{"compound": "Cs3SnPSe7", "space_group": "P-1, no. 2", "system": "neutral Se monovacancy (site 4 of 7), 24-atom supercell, elemental reference states", "method": "hybrid DFT (HSE06)", "remark": "doubtful: it includes the strain energy of another functional's geometry", "formation energy [eV]": 0.70}
{"compound": "Ta2CN", "space_group": "Cmc2_1, no. 36", "system": "neutral C-on-N antisite defect, 32-atom supercell, elemental reference states", "method": "r²SCAN+D3(BJ)-ATM", "remark": "doubtful: it includes the strain energy of another functional's geometry", "formation energy [eV]": 2.24}
{"compound": "BaCuBiSe3(010)", "space_group": "P2_1/m, no. 11", "system": "4.2 Å thick film", "method": "r²SCAN+SOC", "computed band gap [eV]": 1.29}
{"compound": "Ba4Mo2S5O3", "space_group": "C2/m, no. 12", "method": "PET-MAD-S 1.6 (machine-learned potential)", "shear modulus (Hill average) [GPa]": 41.95, "Young's modulus (Hill average) [GPa]": 106.7, "highest zone-centre vibration of the computed cell [cm⁻¹]": 427.2, "Poisson's ratio (Hill average)": 0.271, "longitudinal speed of sound in a polycrystal [km/s]": 4.985, "transverse speed of sound in a polycrystal [km/s]": 2.793}